{"compound": "(001) FeTlBr₃ surface", "space_group": "Pnma", "system": "t_film = 15.1 Å", "method": "HSE06", "calculated band gap Eg [eV]": 3.29}